{"compound": "V5Cr", "space_group": "Cmmm", "system": "(150) slab", "method": "r²SCAN+rVV10", "surface energy γ [J/m²]": 2.92}
{"compound": "Sb2TeI", "space_group": "R-3m", "method": "r²SCAN+rVV10", "total magnetic moment per atom [μB per atom]": 0.00}
{"compound": "Ba2RhPd", "space_group": "P63/mmc", "method": "rev-vdW-DF2", "remark": "the magnetic order is undecided", "total magnetic moment per atom [μB per atom]": 0.11}
{"compound": "Ca2In2S5", "space_group": "P-3m1", "method": "r2SCAN", "high-frequency dielectric constant ε_∞ (r2SCAN)": 4.95}
{"compound": "CaBi2Ta2O9", "space_group": "I4/mmm", "method": "r²SCAN+rVV10", "theoretical density [g/cm3]": 8.73, "formation energy with respect to competing phases [meV atom⁻¹]": 49, "cohesive energy of the solid [eV/atom]": 6.16}
{"compound": "NaLa2RuO6", "space_group": "P21/c", "method": "r2SCAN", "theoretical density [g/cm3]": 6.20, "formation energy with respect to competing phases [meV atom⁻¹]": -39, "cohesive energy of the solid [eV/atom]": 5.87}
{"compound": "SmInS3", "space_group": "Pmc21", "method": "HSE06", "largest principal value of the lattice thermal conductivity tensor at 300 K (HSE06, phonon BTE) [W m⁻¹ K⁻¹]": 3.92}
{"compound": "SrCu2O2", "space_group": "I41/amd", "method": "r2SCAN", "BTE-calculated LTC along the a axis at 300 K using r2SCAN [W m⁻¹ K⁻¹]": 2.43, "r2SCAN lattice thermal conductivity κ_L in the b direction at 300 K from the phonon Boltzmann equation [W m⁻¹ K⁻¹]": 2.43, "κ_L along c at 300 K (r2SCAN-BTE) [W m⁻¹ K⁻¹]": 2.65, "mean free path above which phonons carry half of the heat at 300 K (Boltzmann transport, r²SCAN) [nm]": 8.9, "average lattice thermal conductivity κ_L at 300 K without isotope scattering (Boltzmann transport equation, r2SCAN) [W m⁻¹ K⁻¹]": 2.51, "4ph scattering rate Γ_4ph normalised by the total rate for heat-carrying modes at 300 K (BTE with r2SCAN force constants) [%]": 20.6}
{"compound": "Zn2OSe", "space_group": "I-42d", "system": "(102) slab", "method": "r2SCAN", "ionization potential (IP) [eV]": 5.88}
{"compound": "CsAgZrTe3", "space_group": "P21/m", "method": "r²SCAN+rVV10", "ΔE_f [eV/atom]": -0.97}
{"compound": "InAsSe", "space_group": "Pnma", "method": "r²SCAN+rVV10", "theoretical density [g/cm3]": 5.19, "formation energy with respect to competing phases [meV atom⁻¹]": 47, "cohesive energy of the solid [eV/atom]": 3.21}
{"compound": "AlHf3N2", "space_group": "P63/mmc", "system": "(10-11) slab", "method": "r2SCAN", "surface energy γ [J/m²]": 2.00}
{"compound": "PtGeTe", "space_group": "P213", "method": "r²SCAN+rVV10", "modulus of rigidity (G) [GPa]": 76, "modulus of elasticity [GPa]": 191}
{"compound": "Ca3Al2N4", "space_group": "C2/c", "system": "(001) surface", "method": "r2SCAN", "surface energy γ [J/m²]": 1.40}
{"compound": "GdNi3", "space_group": "R-3m", "method": "r2SCAN", "largest local moment [Bohr magnetons]": 7.14, "μ_0M [T]": 1.34, "absolute DOS spin polarization at E_F [%]": 37, "experiment": "saturation moment per atom = 1.64 μB"}
{"compound": "ordered Ba0.8Sr0.2HfO3", "space_group": "R-3m", "method": "HSE06", "calculated fundamental gap including spin–orbit effects [eV]": 5.13}